Computed values

We ran r2SCAN+D4 on orthorhombic RbKAgSb (rubidium potassium silver antimonide) in Ama2, No. 40 (remark: doubtful: it includes the strain energy of another functional's geometry) and found that its formation energy referenced to the Cmcm phases of Rb2AgSb and K2AgSb is 5.633 meV/atom.